Computed values

[HSE06@PBE] LiF (Fm-3m), (110) surface, 4.3 Å film: electron affinity (EA) = 0.99 eV; vs measured: LiF (Fm-3m): electron affinity = 1 eV (nanostructure, 15 nm nanocrystalline film on Si(001), not epitaxial, (e)
[PBEsol] (112̄0)-oriented ordered In₀.₂Al₀.₈P surface (R3m), 5.9 Å thick: electron affinity (EA) = 5.12 eV
[r²SCAN+rVV10] (100)-oriented θ-Al₂O₃ surface (C2/m), 17.4 Å thick: electron affinity (EA) = 2.29 eV; vs measured: Al2O3 (phase not stated): electron affinity = 1 eV
[HSE06@PBE] MgZnO2 (R-3m), (10-10) surface, 5.3 Å film: electron affinity (EA) = 3.59 eV
[r²SCAN+rVV10] Janus SnSSe (P3m1), sheet, 5 layers (remark: doubtful): electron affinity (EA) = 5.11 eV
[PBE] hafnium titanium tin sulfide Hf₂TiSnS₈ (Pm), two-dimensional (2D) nanosheet, 1L nanosheet: electron affinity (EA) = 5.93 eV
[PBEsol] stishovite (SiO2) (P42/mnm), (100) surface, 18.9 Å film: electron affinity (EA) = 3.96 eV; vs measured: SiO2 (amorphous): electron affinity = 0.9 eV (300 K, approximate)
[PBE+D3(BJ)] (110)-oriented rock salt BaS surface (Fm3̄m), 13.7 Å thick: electron affinity (EA) = 1.99 eV; vs measured: BaS (cubic, Fm-3m): electron affinity = 0.84 eV (800 K)
[optB88-vdW] GeSb₂Te₄ (R3m), two-dimensional (2D) nanosheet, 1L nanosheet (remark: doubtful): electron affinity (EA) = 5.07 eV
[PBE] ordered SnSe₁.₂₅S₀.₇₅, two-dimensional (2D) nanosheet (remark: doubtful): electron affinity (EA) = 5.39 eV
[PBE+D3(BJ)] (112̄0)-oriented wurtzite CuCl surface, 3.8 Å thick: electron affinity (EA) = 3.24 eV
[LDA] Hf4TiS10 (C2/m), sheet, 1 layer: electron affinity (EA) = 5.84 eV
[LDA] ScInO3 (R-3), (0001) surface, 9.7 Å film: electron affinity (EA) = 3.98 eV
[LDA] BaCO3 (Pnma), (001) surface, 4.4 Å film: electron affinity (EA) = 1.14 eV
[LDA] (110)-oriented Li₂SiO₃ surface (Cmc2₁), 9.2 Å thick: electron affinity (EA) = 2.71 eV
[HSE06] (112̄0)-oriented ordered Sc₀.₅Al₀.₅N surface (R3m), 9.8 Å thick: electron affinity (EA) = 1.88 eV
[PBEsol] (112̄0)-oriented Ga₃InAs₂Sb₂ surface (P3m1), 6.4 Å thick: electron affinity (EA) = 4.45 eV
[r2SCAN] cesium zirconium iodide Cs₂ZrI₆ (Fm3̄m), (111) face, 6.7 Å thick: electron affinity (EA) = 3.66 eV
[PBE+D3(BJ)] ordered In₀.₅Ga₀.₅S (P6₃mc), two-dimensional (2D) nanosheet, 1L nanosheet (remark: doubtful): electron affinity (EA) = 4.55 eV
[r2SCAN] KNaSe (F-43m), (110) surface, 7.7 Å film: electron affinity (EA) = 1.82 eV
[HSE06] (110)-oriented cubic CdS surface (F4̄3m), 10.3 Å thick: electron affinity (EA) = 3.92 eV; vs measured: CdS (P63mc): electron affinity = 4.5 eV
[PBE0@PBE] BiSbSeTe₂ (C2/m), two-dimensional (2D) nanosheet, 2-layer-thick film: electron affinity (EA) = 4.11 eV
[HSE06@PBE] (110)-oriented Li₄NH surface (I4₁/a), 6.8 Å thick: electron affinity (EA) = 1.39 eV
[r2SCAN] (0001)-oriented corundum-type Ti₂O₃ surface (R3̄c), 6.9 Å thick: electron affinity (EA) = 3.34 eV